DFT results

## Al/Rh-terminated RhAl(110) with one Al atom 4.3 Å below the surface replaced by Nb
rev-vdW-DF2 results
remark: this method missed its lab check on pure metals
substitutional formation energy E_form (Nb supplied by solid niobium, Al removed to solid aluminum): 1.79 eV

## SiH3SiHSiH3 on Cl-precovered (5.7 nm⁻²) Ni-terminated δ-Ni2Si(100), b<a<c, 1.05 nm² cell
rev-vdW-DF2 results
minimum adsorbate–surface Si–Ni distance: 2.29 angstrom
shortest adsorbate-surface Si-Si bond length: 2.88 angstrom
minimum adsorbate–surface H–Ni distance: 1.56 angstrom
longest Si–H bond in the adsorbed species: 1.68 angstrom
d_Si–Si of the adsorbed species: 2.37 angstrom